{"formula": "HZO", "sg": "Pc", "case": "vacancy–W complex (Va(O)–W(Hf)), polar orthorhombic phase, Hf and Zr in alternate (001) planes, charge -1, spin 1/2, on the O site with 1 Hf and 2 Zr at a mean 2.11 Å, about C1 symmetry, nucleus: Zr with 6 O at 2.02 to 2.27 Å, 3.1 Å from the atom with the most spin", "xc": "r2SCAN on HSE06 geometries", "remark": "hardly checked against measurements for such a metal; this charge is never the stable one; the ground state is unsure; the isotropic part is numerically unsure by about 3 MHz; the isotropic part lacks core polarization; in a test radical the isotropic part was over 25% off the all-electron value", "isotropic component of the ⁹¹Zr hyperfine tensor [MHz]": 3.06}
{"formula": "m-zirconium oxide", "case": "Be substituting for Zr (Be(Zr)), charge -1, spin 1/2, about C1 symmetry, nucleus: Zr with 7 O at 2.03 to 2.38 Å, 2.12 Å from the atom with the most spin", "xc": "PBEsol on HSE06 geometries", "remark": "this charge is never the stable one; the isotropic part is numerically unsure by about 3 MHz; the isotropic part lacks core polarization", "isotropic component of the ⁹¹Zr hyperfine tensor [MHz]": 14.6}